Calculated properties

| Crystal | Space group | System | Functional | Result |
|---|---|---|---|---|
| Sr₃AlNbO₇ | I4mm | -0.5% equibiaxial strain in (001) | GGA-PBEsol | calculated minimum direct band gap 0.687 eV |
| Hf₃Zr₂C₅ | R-3m | +1% strain applied along the [0001] axis | GGA-PBEsol | D(E) averaged from about 0.2 eV below to about 0.2 eV above EF 0.149 states/eV per atom; energy difference ΔE with respect to the unstrained lattice 1.547 meV per atom; uniaxial stress (+ tensile, − compressive) 4.083 GPa |